First-principles data

When Ir1 Sb1 Te1 in Pmn21 is calculated with LAK, the energy of formation is -0.48 eV per atom.

We ran r2SCAN+rVV10 on Ba2 O6 Sn1 Zr1 in P4/mmm (remark: doubtful: it includes the strain energy of another functional's geometry) and found that its energy of formation is -3.13 eV per atom.

We ran r2SCAN meta-GGA on Co4 Ge1 Ir4 Si3 in Pm and found that its energy of formation is -0.33 eV per atom.

When Au3TaSe4 in Ima2 is calculated with r2SCAN meta-GGA, the energy of formation is -0.21 eV per atom.